Calculated properties

a calculation of effective masses (r²SCAN on HSE06's structure, without spin-orbit coupling) run on BaZnCl4 (Pnna) finished: vertical energy spacing from the valence band edge to the next band below = 0.04 eV
a calculation of effective masses (r²SCAN on HSE06's structure, without spin-orbit coupling) run on arsenic trioxide (Fd-3m) finished: vertical energy spacing from the valence band edge to the next band below = 0.00 eV
a calculation of effective masses (r²SCAN on HSE06+D3's structure, without spin-orbit coupling) run on silicon diselenide (I-42d) finished: vertical energy spacing from the valence band edge to the next band below = 0.36 eV
a calculation of effective masses (r²SCAN on HSE06's structure, without spin-orbit coupling) run on Mg3WO6 (P2_1/c) finished: vertical energy spacing from the valence band edge to the next band below = 0.27 eV
a calculation of effective masses (r²SCAN on HSE06's structure, without spin-orbit coupling) run on MgHg2CdSe4 (I-42m) finished: vertical energy spacing from the valence band edge to the next band below = 0.00 eV
a calculation of effective masses (r²SCAN on HSE06's structure, without spin-orbit coupling) run on 6H-silicon carbide finished: vertical energy spacing from the valence band edge to the next band below = 0.00 eV
a calculation of effective masses (r²SCAN on HSE06's structure, without spin-orbit coupling) run on strontium azide (Fddd) finished: vertical energy spacing from the valence band edge to the next band below = 0.40 eV
a calculation of effective masses (r²SCAN on HSE06's structure, without spin-orbit coupling) run on Sr7W4O19 (C2/m) finished: vertical energy spacing from the valence band edge to the next band below = 0.07 eV
a calculation of effective masses (r²SCAN on HSE06's structure, without spin-orbit coupling) run on GaAl2N3 (Cm) finished: vertical energy spacing from the valence band edge to the next band below = 0.04 eV
r²SCAN+rVV10 run on Cd5Te4Se (P3m1) finished: vertical energy spacing from the valence band edge to the next band below = 0.00 eV, minimum energy spacing between the highest and second-highest valence bands near the band edge = 0.00 eV, energy separation between the VBM and the opposite-spin valence band edge = 0.00 eV
a calculation of effective masses (r²SCAN on HSE06's structure, without spin-orbit coupling) run on ZrNbO4F (Pmma) finished: vertical energy spacing from the valence band edge to the next band below = 0.61 eV
a calculation of effective masses (r²SCAN on HSE06's structure, without spin-orbit coupling) run on MgGa2SnN4 (I-42m) finished: vertical energy spacing from the valence band edge to the next band below = 0.00 eV
a calculation of effective masses (r²SCAN on HSE06+D3's structure, without spin-orbit coupling) run on Ga2S5 (C2/c) finished: vertical energy spacing from the valence band edge to the next band below = 0.00 eV
a calculation of effective masses (r²SCAN on HSE06's structure, without spin-orbit coupling) run on Zn8Se7S (F-43m) finished: vertical energy spacing from the valence band edge to the next band below = 0.00 eV
a calculation of effective masses (r²SCAN on HSE06's structure, without spin-orbit coupling) run on Ba3MoO6 (P21/c) finished: vertical energy spacing from the valence band edge to the next band below = 0.04 eV
a calculation of effective masses (r²SCAN on HSE06's structure, without spin-orbit coupling) run on scheelite hafnium germanate finished: vertical energy spacing from the valence band edge to the next band below = 0.00 eV
a calculation of effective masses (r²SCAN on HSE06's structure, without spin-orbit coupling) run on Zn8Te7S (F-43m) finished: vertical energy spacing from the valence band edge to the next band below = 0.00 eV
r²SCAN+rVV10 run on MgBe2P2 (P-3m1) finished: vertical energy spacing from the valence band edge to the next band below = 0.00 eV, minimum energy spacing between the highest and second-highest valence bands near the band edge = 0.00 eV, energy separation between the VBM and the opposite-spin valence band edge = 0.00 eV
a calculation of effective masses (r²SCAN on HSE06's structure, without spin-orbit coupling) run on spinel Y2CdS4 (Fd-3m) finished: vertical energy spacing from the valence band edge to the next band below = 0.00 eV
a calculation of effective masses (r²SCAN on HSE06's structure, without spin-orbit coupling) run on GaAlN2 (P3m1) finished: vertical energy spacing from the valence band edge to the next band below = 0.00 eV
a calculation of effective masses (r²SCAN on HSE06's structure, without spin-orbit coupling) run on InAl2N3 (Cmc21) finished: vertical energy spacing from the valence band edge to the next band below = 0.07 eV
a calculation of effective masses (r²SCAN on HSE06's structure, without spin-orbit coupling) run on Bi14MoO24 (P1) finished: vertical energy spacing from the valence band edge to the next band below = 0.10 eV
a calculation of effective masses (r²SCAN on HSE06's structure, without spin-orbit coupling) run on magnesium sulfide (F-43m) finished: vertical energy spacing from the valence band edge to the next band below = 0.00 eV
a calculation of effective masses (r²SCAN on HSE06's structure, without spin-orbit coupling) run on Ga2GeTe (I-42d) finished: vertical energy spacing from the valence band edge to the next band below = 0.00 eV